{"compound": "IrClF5···AlCl2F product complex formed by gas-phase ligand exchange between IrF6 and AlCl3", "system": "quartet", "method": "ωB97X-D3(BJ)", "entropy relative to the separated reactants at 298 K and 1 bar [J/(mol K)]": -139.4, "F–Al bond length for the shorter additional bond between the two reactants [Å]": 1.81, "bond order (Mayer) of the shorter extra fluorine–aluminum bond joining the two reactants": 0.66, "length of the longer additional bond between the reactants (F-Al) [Å]": 1.86, "Mayer bond order of the longer additional F-Al bond between the two reactants": 0.60, "F–Cl bond length (additional bond between the reactants) [Å]": 4.02}